First-principles data

[DFT (PBEsol)] orthorhombic Cd3HgS3Se (Amm2): formation energy = -0.5 eV per atom
[PET-OMat-S (machine-learned potential)] trigonal InGeP (P3m1): mean atomic volume = 26 Å³/atom
[hybrid DFT (HSE06)] orthorhombic Mg2ZrCu (Cmcm): calculated band gap = 0.0 eV
[GFN1-xTB (tight binding)] monoclinic Mo4S6TeSe (Pm) (remark: doubtful: it relaxed to a cell whose proportions differ from the given one's by over 8%): lowest zone-center optical phonon frequency (negative if imaginary) = 33.73 cm^-1
[DFT (PBEsol)] Lu2Pt5Si2 (P4/mmm): bulk modulus B_0 = 186 GPa
[DFT (r2SCAN)] tetragonal BaPdSiGe2 (I4mm), +2.25% equibiaxial strain in (001): a-axis length = 4.647 Å, lattice constant c = 10.02 Å, D_calc = 6.402 g cm⁻³, average nearest-neighbor distance = 2.714 Å, shortest Ge–neighbor distance in the first coordination shell = 2.581 Å, largest Ge–ligand distance in the first coordination shell = 2.705 Å
[DFT (r2SCAN)] rhombohedral ZnPb3Se2Te2 (R3m): hole effective mass m_h* harmonically averaged over directions = 0.713 mₑ
[DFT-LDA] tetragonal Al4MnCu (P4/mmm), cell parameters taken from Ti4MnCu: electronic DOS in a window of about ±0.2 eV centered on the Fermi energy = 0.651 states/eV per atom, degree of spin polarisation around E_F = -34.03 %, maximum local spin moment = 1.435 Bohr magnetons
[hybrid DFT (HSE06)] orthorhombic YPS (Pnma) (remark: doubtful: it includes the strain energy of another functional's geometry): formation energy = -1.7 eV per atom
[MACE-MPA-0 (machine-learned potential)] tetragonal Lu2Fe2O3Se2 (I4/mmm): lowest zone-center optical phonon frequency (negative if imaginary) = 43.97 cm^-1
[vdW-DF2] tetragonal Mg2GdAg (I4/mmm): mean atomic volume = 24 Å³/atom
[hybrid DFT (HSE06)] Pd2Si (P-62m), -2% biaxial strain in the (10-10) plane: calculated band gap = 0.0 eV; vs experiment: unstrained Pd2Si (P-62m): band gap 0 eV (a metal, no gap)